A (100)-oriented surface of Cd3Se2S in Imm2, No. 44 (thickness t = 8.6 Å) was studied in PET-MAD-S 1.6 (machine-learned potential), where its surface energy equals 0.38 J/m². Within RPBE, a (110)-oriented surface of ZrSSe in Imma, No. 74 (thickness t = 8.0 Å) (remark: doubtful: it includes the strain energy of another functional's geometry) is found to have a surface energy of 0.35 J/m². A (111)-oriented surface of cuprite Cu2O (thickness t = 5.0 Å) was studied in vdW-DF-cx (remark: doubtful: it includes the strain energy of another functional's geometry), where its surface energy equals 1.06 J/m². Within PBE, a (100)-oriented surface of In3P2Sb in I-4m2, No. 119 (thickness t = 8.6 Å) (remark: doubtful: it includes the strain energy of another functional's geometry) is found to have a surface energy of 0.47 J/m². A (001)-oriented surface of CsI3 in Pnma, No. 62 (thickness t = 15.7 Å) was studied in MS2 (remark: doubtful: it includes the strain energy of another functional's geometry), where its surface energy equals 0.07 J/m². Within PBE, the (0001) surface of MnCu2 in P-3m1 (12.5 Å film) (remark: doubtful) is found to have a surface energy of 1.55 J/m². Within PBEsol, the (110) surface of CsRbPt3S4 in Fmm2 (11.0 Å film) is found to have a surface energy of 0.89 J/m². The (111) surface of L12 PdCu3 in Pm-3m (6.4 Å film) was studied in WC (remark: doubtful: it includes the strain energy of another functional's geometry), where its surface energy equals 1.60 J/m². Within PBE, a (100)-oriented surface of alpha-cristobalite-like CO2 in P4_12_12, No. 92 (thickness t = 9.9 Å) (remark: doubtful: it includes the strain energy of another functional's geometry) is found to have a surface energy of 0.24 J/m². A (11-20)-oriented surface of CdSnTe3 in R3m, No. 160 (thickness t = 8.7 Å) was studied in PBE+D3(BJ) (remark: doubtful: it includes the strain energy of another functional's geometry), where its surface energy equals 0.34 J/m². As measured, SiO2 (amorphous) has a mean surface energy of 0.26 J/m² (siloxane (Si-O-Si) surface). Within SevenNet-0 (machine-learned potential), the (101) surface of stishovite (SiO2) in P42/mnm (11.3 Å film) is found to have a surface energy of 1.76 J/m². A (010)-oriented surface of GeSi2C2Sn in Cm, No. 8 (thickness t = 3.4 Å) was studied in r2SCAN, where its surface energy equals 0.90 J/m². A (11-20)-oriented surface of theta-TaN (thickness t = 10.2 Å) was studied in LDA (remark: doubtful: it includes the strain energy of another functional's geometry), where its surface energy equals 3.64 J/m². A (001)-oriented surface of CaBi2 in Cmcm, No. 63 (thickness t = 9.1 Å) was studied in PET-OMat-S (machine-learned potential), where its surface energy equals 0.43 J/m². Within PBE, a (11-20)-oriented surface of MgScGaO4 in R3m, No. 160 (thickness t = 5.0 Å) is found to have a surface energy of 1.21 J/m². Within PBE, a (001)-oriented surface of NbPS in Immm, No. 71 (thickness t = 6.0 Å) is found to have a surface energy of 1.31 J/m². Within PBE, a (001)-oriented surface of Th2S3-type Ti2O3 in Pnma, No. 62 (thickness t = 8.1 Å) (remark: doubtful: it includes the strain energy of another functional's geometry) is found to have a surface energy of 1.80 J/m². A (001)-oriented surface of rutile HfO2 (thickness t = 4.8 Å) was studied in PBE, where its surface energy equals 2.24 J/m². Within PET-OMat-S (machine-learned potential), a (001)-oriented surface of rock-salt LaP (thickness t = 18.1 Å) is found to have a surface energy of 0.59 J/m². Within PBEsol, a (010)-oriented surface of Sn2Sb2Te5 in Cm, No. 8 (thickness t = 12.4 Å) is found to have a surface energy of 0.24 J/m². Within r2SCAN, the (100) surface of β-tin-type InSb in I-4m2 (14.9 Å film) is found to have a surface energy of 0.42 J/m². A (001)-oriented surface of HfOS in P2_13, No. 198 (thickness t = 5.6 Å) was studied in CHGNet 0.3.0 (machine-learned potential), where its surface energy equals 0.83 J/m². Experiment gives GaAs (F-43m) a surface energy of 0.87 J/m² ((110) face, fracture energy, fracture experiments). A (11-20)-oriented surface of wurtzite GaAs (thickness t = 8.1 Å) was studied in PBE, where its surface energy equals 0.47 J/m². Within r2SCAN, the (100) surface of Ga5NP3As in Imm2 (5.6 Å film) is found to have a surface energy of 0.92 J/m². Within TPSS, a (11-20)-oriented surface of GaAlO3 in R3m, No. 160 (thickness t = 9.2 Å) (remark: doubtful: it includes the strain energy of another functional's geometry) is found to have a surface energy of 1.42 J/m². A (001)-oriented surface of Li4NH in I4_1/a, No. 88 (thickness t = 12.3 Å) was studied in LDA, where its surface energy equals 1.02 J/m². A (010)-oriented surface of CrSb2 in Pnnm, No. 58 (thickness t = 10.3 Å) was studied in SevenNet-0 (machine-learned potential) (remark: not the ground state), where its surface energy equals 0.64 J/m². Within rev-vdW-DF2, a (11-20)-oriented surface of Na3As-type Li3P (thickness t = 10.6 Å) (remark: doubtful: it includes the strain energy of another functional's geometry) is found to have a surface energy of 0.85 J/m². A (101)-oriented surface of cooperite (PtS) (thickness t = 15.3 Å) was studied in PET-MAD-S 1.6 (machine-learned potential), where its surface energy equals 1.09 J/m². Within MACE-MPA-0 (machine-learned potential), the (100) surface of RuO2 in P42/mnm (4.5 Å film) is found to have a surface energy of 1.32 J/m². Within r2SCAN, a (010)-oriented surface of ordered Mg0.8Zn0.2O in Immm, No. 71 (thickness t = 4.2 Å) is found to have a surface energy of 1.04 J/m². A (11-20)-oriented surface of PbSnTe2 in R-3m, No. 166 (thickness t = 9.0 Å) was studied in r2SCAN (remark: doubtful: it includes the strain energy of another functional's geometry), where its surface energy equals 0.25 J/m².